According to DFT-LDA, the Pb_Al defect (site 4 of 4) in Al₈Mo₃ (space group C2/m) (1-in-24 replacement) (remark: doubtful: it includes the strain energy of another functional's geometry) has a substitution energy of 2.98 eV.